DFT results

r2SCAN ΔSCF on r2SCAN+rVV10 geometries gives a surface Cu atom (bonded to 9 Cu, and to Cl of the adsorbate; 0.1 Å above the adsorbate-free surface's top heavy atom; one of 3 alike) beside the adsorbed product of the step AlCl3 → AlCl2* + Cl* on bare Cu(111) (coverage 1.14 per nm²) (remark: its lab check passed, but had no case like this; the product may have lower forms) a Cu 2p3/2 core-level binding energy (CLBE, Fermi-level reference, aligned to one measured peak) of 932.55 eV, a XPS chemical shift of Cu 2p3/2 from the substrate component of -0.25 eV, a ΔBE_initial(Cu 2p3/2) vs. substrate peak of -0.36 eV and a ΔBE_final(Cu 2p3/2) vs. substrate peak of 0.11 eV.